Relaxed structures from a DFT study of As on Ga's site at the As core of the Lomer edge dislocation in GaAs (F-43m)

They can include metastable forms and reference structures, such as a clean host or a free molecule. Learned potentials proposed many of the starting structures, and made any amorphous part.

The defect in the dipole's cell (As281Ga279), relaxed in r2SCAN:
560
Lattice="19.9079 -20.1493 -2.0116 19.9108 20.1493 1.9971 0 0 16.0337" pbc="T T T"
Ga 19.966 -17.998 -0.007
As 22.056 -16.561 -0.009
As 18.091 -16.504 -0.007
Ga 24.429 -12.283 -0.011
Ga 20.439 -12.25 -0.008
Ga 16.542 -12.148 -0.006
Ga 12.629 -11.988 -0.005
As 26.507 -10.883 -0.013
As 18.527 -10.759 -0.007
As 22.45 -10.812 -0.01
As 10.615 -10.682 -0.004
As 14.635 -10.685 -0.006
Ga 8.636 -6.681 -0.003
Ga 12.595 -6.68 -0.005
Ga 16.49 -6.571 -0.007
Ga 20.353 -6.482 -0.01
Ga 24.357 -6.474 -0.013
Ga 28.423 -6.387 0.009
Ga 32.629 -6.389 0.007
As 10.615 -5.365 -0.004
As 6.732 -5.228 -0.003
As 14.498 -5.228 -0.005
As 18.342 -5.04 -0.007
As 22.297 -5.029 -0.007
As 26.319 -4.968 0
As 34.732 -4.969 -0.002
As 30.526 -4.897 0.014
Ga 9.4 -1.24 -0.005
Ga 11.832 -1.24 -0.004
Ga 5.567 -0.822 -0.002
Ga 15.663 -0.821 -0.007
Ga 1.567 -0.739 -0.003
Ga 19.664 -0.739 -0.01
Ga 23.684 -0.69 -0.014
Ga 37.367 -0.69 -0.02
Ga 27.724 -0.602 -0.005
Ga 33.324 -0.602 -0.009
As 19.585 -19.397 2
Ga 18.299 -15.092 1.999
Ga 22.263 -15.139 1.997
As 20.333 -13.671 1.997
As 24.349 -13.734 1.995
As 16.474 -13.526 1.998
Ga 18.523 -9.366 1.998
Ga 22.445 -9.369 1.996
Ga 26.482 -9.402 1.994
Ga 10.615 -9.339 2
Ga 14.622 -9.34 1.999
As 8.608 -8.022 2.002
As 12.622 -8.022 1.999
As 16.572 -7.938 1.999
As 20.461 -7.903 1.997
As 24.451 -7.93 1.995
As 28.497 -7.892 1.993
Ga 10.615 -4.032 2.001
Ga 6.856 -3.868 2.001
Ga 14.376 -3.868 2
Ga 18.127 -3.628 1.997
Ga 22.055 -3.599 1.996
Ga 26.063 -3.501 1.994
Ga 34.988 -3.502 1.992
As 30.529 -3.288 1.993
As 8.796 -2.513 2
As 12.435 -2.514 2.001
As 5.142 -2.212 2.003
As 16.089 -2.212 1.998
As 19.999 -2.143 1.997
As 23.948 -2.106 1.996
As 37.102 -2.105 1.99
As 27.971 -1.994 1.995
As 33.08 -1.993 1.992
Ga 8.189 1.913 2.002
Ga 13.042 1.913 1.999
Ga 4.066 2.102 2.004
Ga 17.166 2.102 1.997
Ga 21.174 2.151 1.997
Ga 25.104 2.219 1.996
Ga 35.948 2.219 1.99
Ga 28.794 2.664 1.994
Ga 32.257 2.663 1.993
As 10.616 3.113 2
As 6.248 3.472 2.002
As 14.983 3.472 1.999
As 19.083 3.588 1.998
As 23.049 3.645 1.997
As 26.771 3.921 1.995
As 34.28 3.92 1.992
As 30.526 4.263 1.993
Ga 8.598 7.722 2.001
Ga 12.635 7.722 2
Ga 16.713 7.865 1.997
Ga 20.703 7.899 1.997
Ga 24.599 8 1.995
Ga 28.512 8.161 1.994
As 10.617 9.247 1.998
As 14.634 9.266 1.997
As 18.691 9.336 1.998
As 22.614 9.39 1.996
As 26.506 9.463 1.995
Ga 24.652 13.579 1.994
Ga 16.786 13.675 1.996
Ga 20.788 13.667 1.995
As 18.845 15.12 1.999
As 22.799 15.109 1.997
Ga 19.965 -17.998 4.005
As 22.055 -16.561 4.002
As 18.09 -16.503 4.006
Ga 24.429 -12.283 4.001
Ga 20.439 -12.25 4.002
Ga 16.541 -12.149 4.003
Ga 12.629 -11.988 4.003
As 26.507 -10.883 4.001
As 18.527 -10.759 4.003
As 22.45 -10.812 4.001
As 10.615 -10.682 4.004
As 14.635 -10.686 4.003
Ga 8.636 -6.681 4.006
Ga 12.595 -6.68 4.004
Ga 16.49 -6.571 4.004
Ga 20.353 -6.481 4.003
Ga 24.357 -6.473 4.002
Ga 28.422 -6.386 3.977
Ga 32.63 -6.388 3.977
As 10.615 -5.364 4.005
As 6.733 -5.228 4.006
As 14.498 -5.228 4.004
As 18.342 -5.04 4.001
As 22.297 -5.029 3.999
As 26.318 -4.968 3.989
As 34.732 -4.969 3.986
As 30.526 -4.896 3.97
Ga 9.4 -1.24 4.005
Ga 11.832 -1.24 4.006
Ga 5.567 -0.822 4.008
Ga 15.663 -0.821 4.004
Ga 1.567 -0.739 4.011
Ga 19.664 -0.739 4.004
Ga 23.684 -0.69 4.006
Ga 37.367 -0.69 4.001
Ga 27.724 -0.601 3.994
Ga 33.325 -0.602 3.993
As 7.758 0.533 4.007
As 13.472 0.533 4.004
As 3.696 0.699 4.009
As 17.535 0.7 4.003
As 21.554 0.752 4.004
As 25.565 0.841 4.01
As 35.485 0.841 4.004
As 29.275 1.311 3.989
As 31.775 1.31 3.988
Ga 10.616 4.638 4.005
Ga 6.406 4.914 4.007
Ga 14.827 4.913 4.004
Ga 18.878 5.01 4.003
Ga 22.843 5.057 4.003
Ga 26.68 5.295 3.998
Ga 34.372 5.295 3.996
Ga 30.526 5.565 3.996
As 8.583 6.22 4.006
As 12.65 6.219 4.005
As 16.791 6.415 4.003
As 20.808 6.478 4.002
As 24.666 6.623 4
As 28.517 6.826 3.998
As 32.535 6.827 3.996
Ga 10.617 10.743 4.005
Ga 14.661 10.746 4.004
Ga 18.697 10.779 4.003
Ga 22.618 10.783 4
Ga 26.519 10.809 3.999
As 16.691 12.218 4.003
As 20.68 12.246 4.002
As 24.57 12.211 3.999
As 12.645 12.257 4.004
Ga 23.015 16.521 4.001
Ga 19.087 16.55 4.002
As 21.142 18.007 4.001
As 19.563 -19.404 6.006
Ga 18.298 -15.092 6.01
Ga 22.262 -15.139 6.007
As 20.332 -13.671 6.007
As 24.349 -13.734 6.006
As 16.473 -13.526 6.007
Ga 18.523 -9.367 6.008
Ga 22.447 -9.369 6.006
Ga 26.494 -9.388 6.002
Ga 30.525 -9.389 5.996
Ga 10.615 -9.34 6.009
Ga 14.622 -9.341 6.008
As 8.608 -8.023 6.011
As 12.621 -8.022 6.008
As 16.572 -7.939 6.008
As 20.461 -7.904 6.007
As 24.453 -7.93 6.005
As 28.505 -7.863 5.997
Ga 10.615 -4.032 6.009
Ga 6.849 -3.867 6.01
Ga 14.383 -3.867 6.008
Ga 18.151 -3.627 6.006
Ga 22.116 -3.597 6.003
Ga 26.205 -3.52 6
Ga 34.846 -3.52 5.997
Ga 30.525 -3.328 5.967
As 8.792 -2.513 6.009
As 12.439 -2.514 6.01
As 5.128 -2.215 6.011
As 16.103 -2.214 6.006
As 20.036 -2.147 6.005
As 24.042 -2.116 6.002
As 37.008 -2.116 5.997
As 28.2 -2.015 5.984
As 32.85 -2.016 5.983
Ga 8.188 1.913 6.012
Ga 13.044 1.913 6.009
Ga 4.064 2.101 6.014
Ga 17.168 2.102 6.008
Ga 21.176 2.151 6.009
Ga 25.103 2.219 6.015
Ga 35.948 2.219 6.008
Ga 28.792 2.661 5.989
Ga 32.259 2.661 5.987
As 10.616 3.113 6.01
As 6.247 3.472 6.012
As 14.984 3.472 6.009
As 19.085 3.588 6.008
As 23.05 3.646 6.011
As 26.771 3.92 6.001
As 34.28 3.921 5.999
As 30.526 4.26 5.996
Ga 8.598 7.722 6.01
Ga 12.635 7.722 6.009
Ga 16.713 7.866 6.009
Ga 20.703 7.899 6.007
Ga 24.6 8 6.004
Ga 28.512 8.161 6.002
As 10.617 9.247 6.011
As 14.635 9.266 6.011
As 18.691 9.336 6.008
As 22.614 9.39 6.005
As 26.506 9.463 6.004
Ga 24.653 13.579 6.005
Ga 16.786 13.675 6.011
Ga 20.789 13.667 6.008
As 18.845 15.12 6.005
As 22.799 15.109 6.005
Ga 19.955 -18.003 8.01
As 22.049 -16.564 8.009
As 18.077 -16.513 8.009
Ga 24.433 -12.278 8.008
Ga 20.44 -12.248 8.01
Ga 16.54 -12.149 8.011
Ga 12.628 -11.99 8.013
As 26.511 -10.875 8.007
As 18.526 -10.76 8.011
As 22.452 -10.811 8.009
As 10.615 -10.682 8.013
As 14.633 -10.687 8.012
Ga 8.635 -6.68 8.014
Ga 12.596 -6.679 8.012
Ga 16.493 -6.569 8.012
Ga 20.36 -6.478 8.009
Ga 24.37 -6.466 8.007
Ga 28.465 -6.364 8.002
Ga 32.585 -6.364 8.001
As 10.615 -5.364 8.013
As 6.73 -5.228 8.014
As 14.5 -5.228 8.012
As 18.348 -5.04 8.01
As 22.309 -5.028 8.008
As 26.347 -4.971 8.006
As 34.702 -4.972 8.003
As 30.525 -4.839 7.982
Ga 9.399 -1.239 8.013
Ga 11.832 -1.239 8.014
Ga 5.559 -0.823 8.016
Ga 15.672 -0.822 8.011
Ga 1.549 -0.742 8.017
Ga 19.683 -0.742 8.01
Ga 23.718 -0.698 8.008
Ga 37.333 -0.698 8.003
Ga 27.813 -0.624 8.003
Ga 33.238 -0.624 8
As 7.753 0.531 8.015
As 13.477 0.531 8.012
As 3.684 0.696 8.017
As 17.546 0.696 8.01
As 21.576 0.746 8.009
As 25.613 0.816 8.007
As 35.439 0.817 8.001
As 29.282 1.335 8.004
As 31.77 1.336 8.002
Ga 10.616 4.639 8.015
Ga 6.406 4.914 8.016
Ga 14.827 4.914 8.013
Ga 18.879 5.01 8.013
Ga 22.844 5.057 8.014
Ga 26.682 5.295 8.005
Ga 34.37 5.295 8.003
Ga 30.526 5.561 8.001
As 8.583 6.221 8.016
As 12.65 6.22 8.015
As 16.792 6.415 8.014
As 20.809 6.478 8.013
As 24.667 6.623 8.008
As 28.519 6.826 8.006
As 32.533 6.826 8.004
Ga 14.649 10.76 8.012
Ga 18.695 10.78 8.013
Ga 22.619 10.783 8.01
Ga 26.519 10.808 8.009
As 16.689 12.219 8.014
As 20.68 12.245 8.011
As 24.57 12.21 8.009
As 12.637 12.285 8.008
Ga 22.991 16.521 8.009
Ga 19.026 16.552 8.009
As 21.106 18.002 8.009
As 19.563 -19.404 10.014
Ga 18.297 -15.093 10.009
Ga 22.263 -15.138 10.011
As 20.332 -13.672 10.011
As 24.35 -13.733 10.011
As 16.473 -13.527 10.016
Ga 18.525 -9.365 10.014
Ga 22.451 -9.365 10.012
Ga 26.499 -9.383 10.011
Ga 30.525 -9.388 10.01
Ga 10.615 -9.339 10.017
Ga 14.623 -9.34 10.015
As 8.608 -8.022 10.018
As 12.622 -8.022 10.016
As 16.573 -7.938 10.015
As 20.464 -7.902 10.013
As 24.459 -7.925 10.012
As 28.511 -7.86 10.01
Ga 10.615 -4.032 10.018
Ga 6.847 -3.867 10.018
Ga 14.384 -3.867 10.017
Ga 18.154 -3.627 10.014
Ga 22.122 -3.596 10.013
Ga 26.213 -3.517 10.011
Ga 34.838 -3.517 10.009
Ga 30.525 -3.354 10.01
As 8.792 -2.513 10.017
As 12.439 -2.514 10.018
As 5.125 -2.215 10.02
As 16.106 -2.214 10.015
As 20.041 -2.148 10.014
As 24.049 -2.117 10.013
As 37 -2.117 10.007
As 28.216 -2.024 10.011
As 32.834 -2.024 10.009
Ga 8.186 1.912 10.019
Ga 13.046 1.912 10.016
Ga 4.059 2.099 10.021
Ga 17.173 2.1 10.014
Ga 21.185 2.146 10.014
Ga 25.125 2.201 10.013
Ga 35.927 2.202 10.007
Ga 28.792 2.671 10.011
Ga 32.26 2.67 10.009
As 10.616 3.112 10.018
As 6.245 3.471 10.02
As 14.987 3.471 10.017
As 19.092 3.585 10.015
As 23.064 3.635 10.014
As 26.77 3.924 10.011
As 34.281 3.924 10.009
As 30.526 4.267 10.01
Ga 8.601 7.729 10.017
Ga 12.632 7.729 10.017
Ga 16.709 7.87 10.016
Ga 20.701 7.901 10.015
Ga 24.601 7.999 10.013
Ga 28.514 8.159 10.011
As 10.617 9.258 10.016
As 14.63 9.273 10.017
As 18.69 9.338 10.017
As 22.615 9.389 10.014
As 26.508 9.462 10.012
Ga 24.649 13.58 10.012
Ga 16.773 13.682 10.016
Ga 20.781 13.67 10.014
As 18.833 15.122 10.014
As 22.793 15.109 10.014
Ga 19.965 -17.999 12.014
As 22.055 -16.562 12.015
As 18.09 -16.504 12.013
Ga 20.439 -12.25 12.016
Ga 24.432 -12.279 12.015
Ga 16.542 -12.149 12.019
Ga 12.629 -11.988 12.021
As 26.511 -10.876 12.014
As 18.527 -10.76 12.018
As 22.451 -10.812 12.014
As 10.615 -10.682 12.021
As 14.635 -10.686 12.019
Ga 8.635 -6.68 12.022
Ga 12.596 -6.679 12.02
Ga 16.493 -6.569 12.019
Ga 20.36 -6.479 12.017
Ga 24.37 -6.466 12.016
Ga 28.465 -6.364 12.019
Ga 32.585 -6.364 12.018
As 10.615 -5.364 12.022
As 6.73 -5.228 12.022
As 14.5 -5.228 12.02
As 18.348 -5.04 12.018
As 22.309 -5.028 12.018
As 26.347 -4.971 12.017
As 34.702 -4.972 12.015
As 30.525 -4.839 12.038
Ga 9.399 -1.239 12.021
Ga 11.832 -1.24 12.021
Ga 5.559 -0.823 12.024
Ga 15.672 -0.823 12.019
Ga 1.549 -0.742 12.025
Ga 19.683 -0.742 12.018
Ga 23.719 -0.698 12.017
Ga 37.332 -0.698 12.012
Ga 27.814 -0.624 12.02
Ga 33.238 -0.624 12.017
As 7.753 0.531 12.023
As 13.477 0.531 12.02
As 3.684 0.696 12.025
As 17.546 0.696 12.018
As 21.576 0.745 12.018
As 25.613 0.816 12.019
As 35.438 0.817 12.013
As 29.282 1.335 12.018
As 31.77 1.336 12.017
Ga 10.616 4.641 12.021
Ga 6.407 4.916 12.022
Ga 14.826 4.915 12.019
Ga 18.878 5.011 12.017
Ga 22.844 5.056 12.013
Ga 26.682 5.294 12.018
Ga 34.37 5.295 12.015
Ga 30.526 5.561 12.019
As 8.584 6.223 12.021
As 12.648 6.223 12.021
As 16.791 6.416 12.019
As 20.809 6.478 12.016
As 24.668 6.622 12.017
As 28.519 6.825 12.016
As 32.533 6.825 12.015
Ga 14.642 10.766 12.02
Ga 18.691 10.783 12.02
Ga 22.616 10.784 12.017
Ga 26.518 10.808 12.016
As 16.683 12.223 12.02
As 20.677 12.247 12.018
As 24.568 12.211 12.016
As 12.63 12.289 12.021
Ga 22.988 16.522 12.018
Ga 19.02 16.553 12.019
As 21.101 18.001 12.018
As 19.585 -19.397 14.019
Ga 18.299 -15.092 14.02
Ga 22.263 -15.139 14.02
As 20.334 -13.671 14.02
As 24.35 -13.734 14.018
As 16.474 -13.526 14.024
Ga 18.524 -9.367 14.022
Ga 22.447 -9.369 14.018
Ga 26.494 -9.388 14.019
Ga 30.525 -9.389 14.023
Ga 10.615 -9.339 14.025
Ga 14.623 -9.34 14.023
As 8.608 -8.023 14.026
As 12.622 -8.022 14.024
As 16.572 -7.939 14.023
As 20.462 -7.904 14.02
As 24.453 -7.93 14.017
As 28.505 -7.863 14.023
Ga 10.615 -4.032 14.026
Ga 6.848 -3.867 14.026
Ga 14.383 -3.867 14.024
Ga 18.151 -3.628 14.022
Ga 22.116 -3.597 14.022
Ga 26.205 -3.52 14.023
Ga 34.846 -3.521 14.021
As 8.792 -2.513 14.025
As 12.439 -2.514 14.025
As 5.128 -2.215 14.028
As 16.103 -2.214 14.023
As 20.036 -2.147 14.023
As 24.042 -2.116 14.023
As 37.008 -2.116 14.018
As 28.2 -2.015 14.038
As 32.85 -2.016 14.035
Ga 8.188 1.913 14.026
Ga 13.043 1.913 14.023
Ga 4.065 2.101 14.027
Ga 17.167 2.102 14.02
Ga 21.176 2.15 14.018
Ga 25.103 2.218 14.011
Ga 35.948 2.218 14.006
Ga 28.792 2.661 14.033
Ga 32.259 2.661 14.032
As 10.616 3.113 14.024
As 6.248 3.472 14.026
As 14.984 3.472 14.023
As 19.085 3.587 14.021
As 23.05 3.645 14.017
As 26.771 3.92 14.021
As 34.28 3.92 14.019
As 30.526 4.259 14.024
Ga 8.601 7.728 14.026
Ga 12.632 7.728 14.025
Ga 16.709 7.869 14.023
Ga 20.702 7.899 14.02
Ga 24.599 8 14.02
Ga 28.512 8.16 14.02
As 10.616 9.257 14.027
As 14.63 9.273 14.023
As 18.69 9.336 14.022
As 22.614 9.389 14.02
As 26.506 9.462 14.02
Ga 24.649 13.58 14.02
Ga 16.773 13.682 14.024
Ga 20.781 13.67 14.022
As 18.833 15.121 14.023
As 22.793 15.109 14.022
Ga 30.525 -3.328 14.052
As 7.758 0.533 16.031
As 13.472 0.533 16.028
As 3.696 0.699 16.032
As 17.535 0.699 16.025
As 21.554 0.752 16.023
As 25.566 0.84 16.016
As 35.485 0.84 16.01
As 29.275 1.31 16.032
As 31.775 1.311 16.031
Ga 10.616 4.639 16.029
Ga 6.406 4.914 16.03
Ga 14.826 4.914 16.027
Ga 18.878 5.01 16.025
Ga 22.842 5.057 16.024
Ga 26.68 5.295 16.024
Ga 34.372 5.295 16.022
Ga 30.526 5.565 16.024
As 8.583 6.221 16.029
As 12.649 6.221 16.028
As 16.791 6.415 16.026
As 20.807 6.478 16.025
As 24.666 6.623 16.025
As 28.517 6.826 16.024
As 32.535 6.827 16.022
Ga 14.648 10.76 16.028
Ga 18.695 10.779 16.026
Ga 22.618 10.783 16.024
Ga 26.519 10.808 16.024
As 16.689 12.218 16.026
As 20.679 12.244 16.025
As 24.569 12.21 16.024
As 12.636 12.285 16.033
Ga 22.991 16.521 16.026
Ga 19.026 16.552 16.028
As 21.106 18.002 16.027
